At the DFT (r2SCAN) level, Pt2ZnSi2 (space group No. 12) shows an elastic constant (C46) of -12.3 GPa.